Simulation summary

At the hybrid DFT (HSE06) level, an As dangling bond (backed by one As, one Ga and one In) with O in place of the As near the interface of Al2O3 on As-terminated In0.5Ga0.5As(001) (0.9 Å into the In0.5Ga0.5As from interface 1, the upper As-terminated (001) face of In0.5Ga0.5As against Al2O3) (remark: one site in one model; one charge is only metastable; includes a wider rearrangement of the stack; this method missed its lab check) shows a -1/-2 trap level above the In0.5Ga0.5As valence band edge of -0.09 eV.